Computed values

[the study of a defect (r2SCAN+rVV10, against HSE06's band edges, with one trapped carrier's self-interaction removed)] Mg4Te3S (Pmm2, #25), Na substitutional on Mg: ΔHf of the defect at EF = E_VBM + Eg/2 in its most favorable growth limit = 0.29 eV